DFT results

| formula | space group | system | functional | remark | ΔE_sub [eV] |
|---|---|---|---|---|---|
| Pb3S4Sr | Cmmm | Sb atom occupying a S lattice site (Sb_S) (next to 5 Pb and 1 Sr), 1 out of 16 | vdW-DF2 | doubtful: it includes the strain energy of another functional's geometry | 3.0 |
| B11 AuTi | - | Sc atom occupying an Au lattice site (Sc_Au), 1 out of 16 | r²SCAN | - | 1.1 |
| CuF6Fr2 | Fm-3m | Ag atom occupying a Cu lattice site (Ag_Cu), 1 out of 4 | r²SCAN | doubtful: the cells may differ in a second way, such as a distortion that only some of them made, so their differences needn't come from the stated change | 1.4 |
| UIn3 | Pm-3m | Ga substituting for In, 1 in 24 | r²SCAN | doubtful: it includes the strain energy of another functional's geometry | 0.1 |
| Mo2S5TeW | P3m1 | As atom occupying a Te lattice site (As_Te), 1 out of 7 | LDA | doubtful: it includes the strain energy of another functional's geometry | 0.1 |
| rhombohedral BaBiO3 | R-3 | Al substituting for Bi (site 1 of 2), 1 in 8 | r²SCAN | - | -3.5 |
| CdCN2 | R-3m | Ge substituting for Cd, 1 in 16 | PBEsol | - | 0.9 |
| Cd4S4TeZn | R3m | Au atom occupying a Cd lattice site (Au_Cd) (site 4 of 4), 1 out of 16 | PBEsol | doubtful: it includes the strain energy of another functional's geometry | 2.1 |